[DFT-r2SCAN] MgAlON (space group Pca21): a-axis lattice thermal conductivity at 300 K (r2SCAN, phonon BTE) = 71.90 W m-1 K-1, lattice thermal cond. κ_latt ∥ b (T = 300 K, r2SCAN, Boltzmann eq.) = 57.68 W m-1 K-1, lattice contribution to the c-axis thermal conductivity at 300 K from Boltzmann transport theory at the r2SCAN level = 76.83 W m-1 K-1, Λ_50 at 300 K (phonon BTE, r2SCAN) = 128.3 nm, directionally averaged lattice thermal conductivity κ_l at 300 K for a monoisotopic composition (Peierls–Boltzmann equation, r2SCAN) = 73.13 W m-1 K-1, four-phonon (4ph) share of scattering among the phonons responsible for heat transport at 300 K from the Peierls–Boltzmann equation in r2SCAN = 3.1 %
[r2SCAN+rVV10] rhombohedral BiLaO3 (space group R3c): a-axis lattice thermal conductivity at 300 K (r2SCAN, phonon BTE) = 2.81 W m-1 K-1, lattice thermal cond. κ_latt ∥ b (T = 300 K, r2SCAN, Boltzmann eq.) = 2.81 W m-1 K-1, lattice contribution to the c-axis thermal conductivity at 300 K from Boltzmann transport theory at the r2SCAN level = 2.60 W m-1 K-1, Λ_50 at 300 K (phonon BTE, r2SCAN) = 14.6 nm, directionally averaged lattice thermal conductivity κ_l at 300 K for a monoisotopic composition (Peierls–Boltzmann equation, r2SCAN) = 2.74 W m-1 K-1, four-phonon (4ph) share of scattering among the phonons responsible for heat transport at 300 K from the Peierls–Boltzmann equation in r2SCAN = 8.9 %
[DFT-r2SCAN] rhombohedral ordered AlSb0.5P0.5 (space group R3m): a-axis lattice thermal conductivity at 300 K (r2SCAN, phonon BTE) = 42.02 W m-1 K-1, lattice thermal cond. κ_latt ∥ b (T = 300 K, r2SCAN, Boltzmann eq.) = 42.02 W m-1 K-1, lattice contribution to the c-axis thermal conductivity at 300 K from Boltzmann transport theory at the r2SCAN level = 29.57 W m-1 K-1, Λ_50 at 300 K (phonon BTE, r2SCAN) = 166.3 nm, directionally averaged lattice thermal conductivity κ_l at 300 K for a monoisotopic composition (Peierls–Boltzmann equation, r2SCAN) = 38.80 W m-1 K-1, four-phonon (4ph) share of scattering among the phonons responsible for heat transport at 300 K from the Peierls–Boltzmann equation in r2SCAN = 12.2 %
[DFT-r2SCAN] tetragonal ordered ZnTe0.25Se0.5S0.25 (space group I-42m): a-axis lattice thermal conductivity at 300 K (r2SCAN, phonon BTE) = 12.45 W m-1 K-1, lattice thermal cond. κ_latt ∥ b (T = 300 K, r2SCAN, Boltzmann eq.) = 12.45 W m-1 K-1, lattice contribution to the c-axis thermal conductivity at 300 K from Boltzmann transport theory at the r2SCAN level = 12.89 W m-1 K-1, Λ_50 at 300 K (phonon BTE, r2SCAN) = 183.4 nm, directionally averaged lattice thermal conductivity κ_l at 300 K for a monoisotopic composition (Peierls–Boltzmann equation, r2SCAN) = 13.16 W m-1 K-1, four-phonon (4ph) share of scattering among the phonons responsible for heat transport at 300 K from the Peierls–Boltzmann equation in r2SCAN = 13.8 %
[DFT-r2SCAN] monoclinic AgInMgSe3 (space group Cm): a-axis lattice thermal conductivity at 300 K (r2SCAN, phonon BTE) = 1.32 W m-1 K-1, lattice thermal cond. κ_latt ∥ b (T = 300 K, r2SCAN, Boltzmann eq.) = 1.79 W m-1 K-1, lattice contribution to the c-axis thermal conductivity at 300 K from Boltzmann transport theory at the r2SCAN level = 1.25 W m-1 K-1, Λ_50 at 300 K (phonon BTE, r2SCAN) = 39.7 nm, directionally averaged lattice thermal conductivity κ_l at 300 K for a monoisotopic composition (Peierls–Boltzmann equation, r2SCAN) = 1.47 W m-1 K-1, four-phonon (4ph) share of scattering among the phonons responsible for heat transport at 300 K from the Peierls–Boltzmann equation in r2SCAN = 34.3 %
[DFT-r2SCAN] hexagonal octalithium silicate (space group P6_3cm): a-axis lattice thermal conductivity at 300 K (r2SCAN, phonon BTE) = 9.06 W m-1 K-1, lattice thermal cond. κ_latt ∥ b (T = 300 K, r2SCAN, Boltzmann eq.) = 9.06 W m-1 K-1, lattice contribution to the c-axis thermal conductivity at 300 K from Boltzmann transport theory at the r2SCAN level = 7.87 W m-1 K-1, Λ_50 at 300 K (phonon BTE, r2SCAN) = 31.5 nm, directionally averaged lattice thermal conductivity κ_l at 300 K for a monoisotopic composition (Peierls–Boltzmann equation, r2SCAN) = 8.84 W m-1 K-1, four-phonon (4ph) share of scattering among the phonons responsible for heat transport at 300 K from the Peierls–Boltzmann equation in r2SCAN = 4.1 %
[DFT-r2SCAN] LiLa2FeO6 (space group R-3) (remark: without scattering by spins): a-axis lattice thermal conductivity at 300 K (r2SCAN, phonon BTE) = 2.00 W m-1 K-1, lattice thermal cond. κ_latt ∥ b (T = 300 K, r2SCAN, Boltzmann eq.) = 2.00 W m-1 K-1, lattice contribution to the c-axis thermal conductivity at 300 K from Boltzmann transport theory at the r2SCAN level = 2.86 W m-1 K-1, directionally averaged lattice thermal conductivity κ_l at 300 K for a monoisotopic composition (Peierls–Boltzmann equation, r2SCAN) = 2.31 W m-1 K-1, largest eigenvalue of κ_lat (r2SCAN, phonon BTE, T = 300 K) = 2.86 W m-1 K-1
[DFT-r2SCAN] monoclinic ordered CuInTe0.5S1.5 (space group C2): a-axis lattice thermal conductivity at 300 K (r2SCAN, phonon BTE) = 6.36 W m-1 K-1, lattice thermal cond. κ_latt ∥ b (T = 300 K, r2SCAN, Boltzmann eq.) = 5.93 W m-1 K-1, lattice contribution to the c-axis thermal conductivity at 300 K from Boltzmann transport theory at the r2SCAN level = 6.59 W m-1 K-1, Λ_50 at 300 K (phonon BTE, r2SCAN) = 138.4 nm, directionally averaged lattice thermal conductivity κ_l at 300 K for a monoisotopic composition (Peierls–Boltzmann equation, r2SCAN) = 6.30 W m-1 K-1, four-phonon (4ph) share of scattering among the phonons responsible for heat transport at 300 K from the Peierls–Boltzmann equation in r2SCAN = 17.0 %
[DFT-r2SCAN] trigonal Mg2Sb2Sr (space group P-3m1): a-axis lattice thermal conductivity at 300 K (r2SCAN, phonon BTE) = 7.80 W m-1 K-1, lattice thermal cond. κ_latt ∥ b (T = 300 K, r2SCAN, Boltzmann eq.) = 7.80 W m-1 K-1, lattice contribution to the c-axis thermal conductivity at 300 K from Boltzmann transport theory at the r2SCAN level = 7.05 W m-1 K-1, Λ_50 at 300 K (phonon BTE, r2SCAN) = 45.1 nm, directionally averaged lattice thermal conductivity κ_l at 300 K for a monoisotopic composition (Peierls–Boltzmann equation, r2SCAN) = 7.68 W m-1 K-1, four-phonon (4ph) share of scattering among the phonons responsible for heat transport at 300 K from the Peierls–Boltzmann equation in r2SCAN = 11.8 %
[r2SCAN+rVV10] monoclinic SSiTe (space group P2_1/c): a-axis lattice thermal conductivity at 300 K (r2SCAN, phonon BTE) = 1.00 W m-1 K-1, lattice thermal cond. κ_latt ∥ b (T = 300 K, r2SCAN, Boltzmann eq.) = 1.70 W m-1 K-1, Λ_50 at 300 K (phonon BTE, r2SCAN) = 22.7 nm, four-phonon (4ph) share of scattering among the phonons responsible for heat transport at 300 K from the Peierls–Boltzmann equation in r2SCAN = 16.0 %, largest eigenvalue of κ_lat (r2SCAN, phonon BTE, T = 300 K) = 3.21 W m-1 K-1
[DFT-r2SCAN] orthorhombic Cu2O3Si (space group Cmc2_1): a-axis lattice thermal conductivity at 300 K (r2SCAN, phonon BTE) = 4.74 W m-1 K-1, lattice thermal cond. κ_latt ∥ b (T = 300 K, r2SCAN, Boltzmann eq.) = 2.83 W m-1 K-1, lattice contribution to the c-axis thermal conductivity at 300 K from Boltzmann transport theory at the r2SCAN level = 3.59 W m-1 K-1, Λ_50 at 300 K (phonon BTE, r2SCAN) = 5.8 nm, directionally averaged lattice thermal conductivity κ_l at 300 K for a monoisotopic composition (Peierls–Boltzmann equation, r2SCAN) = 3.74 W m-1 K-1, four-phonon (4ph) share of scattering among the phonons responsible for heat transport at 300 K from the Peierls–Boltzmann equation in r2SCAN = 20.0 %
[r2SCAN+rVV10] SiTe (space group Cmc21): a-axis lattice thermal conductivity at 300 K (r2SCAN, phonon BTE) = 13.21 W m-1 K-1, lattice thermal cond. κ_latt ∥ b (T = 300 K, r2SCAN, Boltzmann eq.) = 1.58 W m-1 K-1, lattice contribution to the c-axis thermal conductivity at 300 K from Boltzmann transport theory at the r2SCAN level = 13.85 W m-1 K-1, Λ_50 at 300 K (phonon BTE, r2SCAN) = 27.7 nm, directionally averaged lattice thermal conductivity κ_l at 300 K for a monoisotopic composition (Peierls–Boltzmann equation, r2SCAN) = 10.05 W m-1 K-1, four-phonon (4ph) share of scattering among the phonons responsible for heat transport at 300 K from the Peierls–Boltzmann equation in r2SCAN = 10.0 %